First-principles data

rev-vdW-DF2 run on Mo(C2H5)F on the (110) surface of molybdenum finished: minimum Mo-Mo bond length between adsorbate and surface = 2.45 angstrom, d_min(C–Mo), adsorbate C to surface Mo = 2.41 angstrom, d_min(H–Mo), adsorbate H to surface Mo = 2.07 angstrom, d_min(F–Mo), adsorbate F to surface Mo = 2.21 angstrom, Mo–C bond distance in the adsorbate = 2.16 angstrom, max. C-H bond length (adsorbate) = 1.15 angstrom
LAK on r2SCAN geometries run on amorphous mixed oxide of indium, gallium and zinc in the atomic proportions 2:1:1, O atom (bonded to 3 In and 1 Ga; 3.90 Å from the defect) at interstitial H (charge -1; as a hydroxyl; nearest metals In at 2.6 Å, In at 2.7 Å, Zn at 2.8 Å, Ga at 2.8 Å and Zn at 3.2 Å) (remark: such values missed their lab check; a learned potential made the glass; it may ionize in a larger cell; metals trap two of the electrons, and in HSE06 such forms are almost never as stable as charge +1) finished: NQCC C_Q for ¹⁷O = 1.68 MHz
r2SCAN meta-GGA run on indium zinc oxide (amorphous, 1 In per 1 Zn), In atom (bonded to 5 O; 3.06 Å from the defect) at an O vacancy holding two H (charge 0; as two H on metals; the missing O was bonded to 2 In and 1 Zn; nearest metals Zn at 1.9 Å, In at 2.0 Å, In at 2.1 Å, In at 3.1 Å and In at 3.4 Å) (remark: such values missed their lab check, which had only other elements; a learned potential made the glass; includes a lasting rearrangement of the glass) finished: indium-115 quadrupolar coupling C_Q = 241 MHz, η (EFG) = 0.69
ωB97M-V/C-PCM//B3LYP-D4 run on Si-N cleavage by F⁻(aq) + NH4⁺(aq) in Si(NHSiH3)2F-NHSiH3 (SiN cluster model), 3 extra explicit H2O, [preassociated etchant] = 1 M, associative mechanism (remark: this method missed its lab check) finished: G(product complex) − G(separated reactants) at 25 °C = -26.8 kJ/mol
HSE06 hybrid DFT run on single N atom adsorbed on a suspended h-BN monolayer (remark: not checked against measurements) finished: binding energy of the free neutral atom to the sheet (positive if bound) = 0.14 eV
r2SCAN+rVV10//rev-vdW-DF2 run on TaH2 adsorbed on the nitrogen-terminated (10-11) face of epsilon-phase TaN (remark: the same calculation in rev-vdW-DF2 missed its lab check) finished: formation energy relative to Ta(s) and H2(g) = -0.60 eV
B2GP-PLYP-D3(BJ)//ωB97X-D3(BJ) run on the gas-phase dissociation TaO(OMe) → TaO + OCH3 (remark: not checked against measurements) finished: bond dissociation energy (BDE) at 0 K = 4.62 eV
HSE06 hybrid DFT run on O vacancy near the interface of orthorhombic Hf0.5Zr0.5O2(100) on amorphous SiO2, interface 2, 3.0 Å deep in orthorhombic Hf0.5Zr0.5O2, 2 bonds to Hf and 1 to Zr (remark: one site in one model; not converged with the cell's size; this method missed its lab check) finished: defect effective U parameter centered on charge state +1 = 0.36 eV
LAK + Boltzmann transport with a constant mean free path run on CaPb3 (Pm-3m), r2SCAN-optimized geometry (remark: the same calculation in r2SCAN missed its lab check; the lattice has imaginary phonons at 295 K in one or more functionals) finished: Hall carrier concentration nH at 295 K (from the magnitude of the mean RH) = 0.248 ×10²² cm⁻³, Hall mobility μH at 295 K per nanometer of mean free path = 10.4 cm² V⁻¹ s⁻¹
dielectric-dependent range-separated hybrid r2SCAN run on Ga on S's site in free-standing monolayer 2H-WS2 (remark: such values missed their lab check) finished: trap level Et − Ev (0/+) = 1.03 eV, trap depth Ec − Et (0/+) = 1.90 eV, (+1/0) charge transition level relative to the vacuum level = -5.40 eV, trap level Et − Ev (-/0) = 2.08 eV, trap depth Ec − Et (-/0) = 0.85 eV, (0/-1) charge transition level relative to the vacuum level = -4.35 eV
r2SCAN+rVV10 run on Sr-for-Zr substitution at the (010)-plane 180° ferroelectric domain wall in o-phase (Pca2_1) ZrO2, DW type: locally Pbca with tetragonal pattern inverted and no polar-layer offset, charge: -2, defect position in nonpolar parent cell: (0, 0, 0), DW area per defect: 54 Å², DW motion: O through the cation plane (remark: not checked against measurements) finished: pristine-wall migration barrier for the same area of wall = 0.656 eV
CCSD(T)-corrected RPA+rSE//r2SCAN+rVV10 run on SiMe3Cl adsorbed on α-cristobalite SiO2(101) with 4.9 F per nm², intact molecule, surface coverage 0.61 nm^-2 (remark: not checked against measurements) finished: energy of adsorption, negative when adsorption is favorable = -0.37 eV